{"formula": "clausthalite (lead selenide)", "xc": "B3LYP", "computed band-gap energy [eV]": 1.45, "measured": "band gap 0.26 eV (rocksalt, direct)"}
{"formula": "ZnMgO2", "sg": "P4/nmm", "case": "-3% biaxial strain parallel to (001), zero out-of-plane strain", "xc": "HSE06", "computed band-gap energy [eV]": 4.07, "measured": "Mg0.5Zn0.5O (alloy): band gap 4.5 eV (film, metastable solid solution)"}
{"formula": "CdNiCo2N", "sg": "P4/mmm", "xc": "SCAN", "computed band-gap energy [eV]": 0.00}
{"formula": "Zr2HfC3", "sg": "P3m1", "case": "biaxially strained by +0.8% in the (0001) plane", "xc": "RS-DDH", "computed band-gap energy [eV]": 0.74}
{"formula": "hafnium disulfide (HfS2)", "sg": "R-3m", "xc": "HSE06+D3", "computed band-gap energy [eV]": 1.86, "measured": "HfS2 (P-3m1): band gap 1.9 eV"}
{"formula": "TaTi2SiC4", "sg": "P3m1", "case": "-2.4% uniaxial strain along [0001]", "xc": "HSEsol", "computed band-gap energy [eV]": 0.00}
{"formula": "MgCdTe2", "sg": "I-42d", "xc": "DD-RSH-CAM", "computed band-gap energy [eV]": 2.78}
{"formula": "Sn2GeSiAs4", "sg": "I-42m", "xc": "HSE06", "computed band-gap energy [eV]": 0.00}
{"formula": "HOF", "sg": "P212121", "case": "at 3 GPa", "xc": "DD-RSH-CAM", "computed band-gap energy [eV]": 11.61}
{"formula": "AuAgN4Te2", "sg": "P-1", "case": "ε_[010] = +0.75%, uniaxial", "xc": "HISS", "computed band-gap energy [eV]": 0.69}
{"formula": "Sc3In2N5", "sg": "C2/m", "xc": "HSE06", "computed band-gap energy [eV]": 2.30}
{"formula": "Zn4CdS4Te", "sg": "R3m", "xc": "PBEsol", "remark": "doubtful: the gap is so narrow that the bands may be crossed or inverted", "computed band-gap energy [eV]": 0.04}
{"formula": "Al3CuAs2Se2", "sg": "P-4m2", "xc": "PBEsol", "computed band-gap energy [eV]": 0.92}
{"formula": "MnY2Zn3", "sg": "P4/mmm", "xc": "HISS", "computed band-gap energy [eV]": 0.00}
{"formula": "ZnNbPt2", "sg": "P4/mmm", "xc": "LDA", "computed band-gap energy [eV]": 0.00}
{"formula": "SnMoSSe3", "sg": "P3m1", "case": "at 1.5 GPa", "xc": "HSE06", "computed band-gap energy [eV]": 0.00}
{"formula": "Cu6Al2B", "sg": "Fm-3m", "xc": "r²SCAN", "computed band-gap energy [eV]": 0.00}
{"formula": "rock-salt magnesium selenide", "case": "biaxially strained by -1% in the (001) plane", "xc": "HSE06", "computed band-gap energy [eV]": 2.60, "measured": "unstrained MgSe (zinc blende, F-43m): band gap 4.05 eV (300 K)"}
{"formula": "WFe2Ni", "sg": "P4/mmm", "xc": "AM05", "computed band-gap energy [eV]": 0.00}
{"formula": "glaserite-type V2YK3O8", "xc": "BEEF-vdW", "computed band-gap energy [eV]": 3.29}
{"formula": "SnK2Se3", "sg": "P-1", "case": "biaxially strained by -1% in the (001) plane", "xc": "r²SCAN", "computed band-gap energy [eV]": 2.14}
{"formula": "Zn2NiRh", "sg": "Fm-3m", "xc": "mBEEF", "computed band-gap energy [eV]": 0.00}
{"formula": "BaSc2S2Se2", "sg": "Cccm", "xc": "HSE06", "computed band-gap energy [eV]": 3.30}
{"formula": "AlSnRbF6", "sg": "P1", "case": "at the lattice parameters of CsSnAlF6", "xc": "PBEsol", "computed band-gap energy [eV]": 4.37}